First-principles data

r2SCAN meta-GGA run on Li2CaHfF8 (lithium calcium hafnium fluoride) (I-4) finished: isochoric specific heat at 298 K = 0.639 J/(g K)